We ran rev-vdW-DF2//r2SCAN+rVV10 on F/Cu(110) with 16.7 F atoms nm⁻² adsorbed on the originally clean surface (cell area 0.72 nm²) (remark: a rebuilt layer, which a real surface needn't reach; r2SCAN+rVV10 missed its lab check on level shifts) and found that its surface work function is 6.62 eV and its work-function difference, modified minus unmodified surface is 1.90 eV.
When Al(CH3)-covered Ir(211) (A = 1.09 nm²) is calculated with rev-vdW-DF2, the work function of the adsorbate-covered surface at 9.1 per nm² is 4.39 eV, the average net Bader charge on each adsorbate at 9.1 nm^-2 is 1.33 e, the work function of the adsorbate-covered surface at 11.0 per nm² is 4.26 eV and the average net Bader charge on each adsorbate at 11.0 nm^-2 is 1.34 e.
We ran PBEsol on rescaled r2SCAN geometries on a suspended 0.47 nm diameter [111]-oriented nanowire of cubic molybdenum (Mo) [Im-3m] (3 atoms per unit cell) (remark: this method missed its lab check on elements' work functions; the relaxation wasn't fully converged) and found that its Φ is 4.16 eV.
When N/Al(110) with 8.9 N atoms nm⁻² adsorbed on the originally clean surface (cell area 0.90 nm²) is calculated with rev-vdW-DF2//r2SCAN+rVV10 (remark: a rebuilt layer, which a real surface needn't reach; r2SCAN+rVV10 missed its lab check on level shifts), the surface work function is 3.58 eV and the work-function difference, modified minus unmodified surface is -0.68 eV.